DFT results

We ran r2SCAN+rVV10 on the Aurivillius-phase bismuth calcium niobate(100) surface and found that its specific surface energy is 1.0 J/m^2.
We ran r²SCAN on the intermetallic Ag5Au4Zn2(001) surface (space group P2/m) and found that its specific surface energy is 0.9 J/m^2.
We ran r²SCAN on the (001) surface of Sr3GeBr2 (space group C2/m) (remark: may be polar) and found that its specific surface energy is 0.5 J/m^2.
We ran r²SCAN on the intermetallic GdCdSn(10-10) surface (space group P-62m) and found that its specific surface energy is 0.8 J/m^2.